Task: estimate the PET-OMat-S (machine-learned potential) result for AuGe2NiY (No. 119) (remark: without LO-TO splitting).
Answer: ω_max(Γ) 262 cm-1

Task: estimate the PBEsol result for Mn6N (P-31m) (remark: without LO-TO splitting).
Answer: ω_max(Γ) 688 cm-1

Task: estimate the PBEsol result for Pb2S3Te2Zn3 (No. 160) (remark: without LO-TO splitting).
Answer: ω_max(Γ) 298 cm-1

Task: estimate the r2SCAN result for strontium pyroantimonate weberite (remark: without LO-TO splitting).
Answer: ω_max(Γ) 776 cm-1

Q: What does PBEsol give for Ba2MnO3 (No. 71) (on the lattice of Sr2MnO3) (remark: without LO-TO splitting)?
A: The ω_max(Γ) is 591 cm-1.

Task: estimate the SevenNet-l3i5 (machine-learned potential) result for AuNbTi (No. 129) (at 4 GPa) (remark: without LO-TO splitting).
Answer: ω_max(Γ) 218 cm-1

Task: estimate the HSE06 result for CdZnGa6 (P4/mmm) (remark: without LO-TO splitting).
Answer: ω_max(Γ) 152 cm-1

Task: estimate the AM05 result for K2NaO8Ta (No. 121) (remark: without LO-TO splitting).
Answer: ω_max(Γ) 883 cm-1

Q: What does PBEsol give for Sr2SnTe3Se (Ama2) (remark: without LO-TO splitting)?
A: The ω_max(Γ) is 200 cm-1.

Q: What does HSE06 give for NTi2Zn MAX phase (remark: without LO-TO splitting)?
A: The ω_max(Γ) is 627 cm-1.

Q: What does PBEsol give for Al4P3As (R3m) (-0.5% biaxial strain in the (0001) plane) (remark: without LO-TO splitting)?
A: The ω_max(Γ) is 457 cm-1.

Task: estimate the PBEsol result for MgGa2Se4 (magnesium gallium selenide) (No. 121) (remark: without LO-TO splitting).
Answer: ω_max(Γ) 287 cm-1